Computed values

| compound | space group | system | functional | remark | result |
|---|---|---|---|---|---|
| hydroxylated α-cristobalite SiO$_{2}$(101) (4.9 OH/nm², single silanols) | - | etch step (*NH)(*O)2SiF + HF(g) + NH3(g) → (*NH)(*O)SiF2 + *OH + NH3(g) (HF breaking the Si-O back bond, with NH3 as the proton's relay; NH in place of one of the site's O neighbours), 1.63 nm² surface cell | r2SCAN+rVV10 | this method missed its lab check on barriers; a barrierless path may exist; the saddle may be that of another motion | transition-state energy minus the sum of the isolated reactant energies -0.43 eV; reverse activation barrier measured from an intermediate state 0.15 eV |
| AbA/CaC/AbA-stacked 3-layer MoSe$_{2}$ | - | stacking sequence read from the bottom up, capital letters denote anions | rev-vdW-DF2 | not checked against measurements | vertical distance between the adjacent surface atomic planes of layers 1 and 2, counted from the bottom 3.158 Å; vertical distance between the adjacent surface atomic planes of layers 2 and 3, counted from the bottom 3.158 Å |
| amorphous WO$_{3}$ with an OH density of 4.1 nm⁻², as a model of native W oxide | - | reaction O-H* + Hf(NMe2)4 → O-Hf(NMe2)3* + HNMe2 (with further changes of bonds; Hf(NMe2)4 = tetrakis(dimethylamido)hafnium), 1.46 nm² supercell | rev-vdW-DF2//r2SCAN+rVV10 | r2SCAN+rVV10 missed its lab check on barriers; from a constrained structure, not a true saddle; one patch of a glass that a learned potential made | ΔE‡ (from the adsorbed state) 0.53 eV; transition-state level, with the zero of energy at the separated reactants -1.10 eV |
| ZrHfO$_{4}$ | Pc, #7 | C substituting for O adjacent to C substituting for O (CO–CO), orthorhombic (polar), alternately stacked (001) planes of Hf and Zr, defect charge +2, first site: O–Hf 2.04–2.13 Å (×2) and O–Zr 2.17 Å (×1), second site: O–Hf 2.04–2.14 Å (×2) and O–Zr 2.17 Å (×1) | r2SCAN meta-GGA | such values missed their lab check | O 1s binding energy shift relative to defect-free bulk in the initial-state approximation (single atom 5.2 Å from the defect centre) 0.47 eV |